First-principles data

[PET-MAD (a learned potential, unrelaxed)] S-doped a-Ti0.50(Si,Ge)0.50/Si0.5Ge0.5 contact sample 16 (dopant on Si site 1, layer 1, coordination: 2 Ti + 3 Si): bulk-to-site segregation energy = -1.50 eV
[PET-MAD (a learned potential, grain ang: 16, relaxed ang: 12)] Σ11(332) CSL boundary in W decorated with P in interstice 2 and O in interstice 3: average segregation energy per defect = -2.62 eV, γGB = -1.22 J m-2, grain boundary expansion = 0.853 Å